crystal & case & method & remark & result \\
\hline
hydrogen interstitial (H_i) in a-In-Sn-Zn-O with In:Sn:Zn = 1:1:1 & mean over 3 sites with 1 In and 1 Sn nearby & hybrid DFT (HSE06) & a learned potential made the glass; not checked against measurements; in r2SCAN it would probably ionise first at some sites; a larger cell would probably lower r2SCAN's barrier at some sites & lowest single-jump barrier, M–H → M′–H, charge -1 0.71 eV \\
vacancy-trapped H atom on an O site in amorphous In–Ga–Sn–Zn–O, In:Ga:Sn:Zn = 2:1:1:2 & mean across sites & hybrid DFT (HSE06) & a learned potential made the glass; not checked against measurements & lowest single-jump barrier, M–H → M′–H, charge +1 1.52 eV \\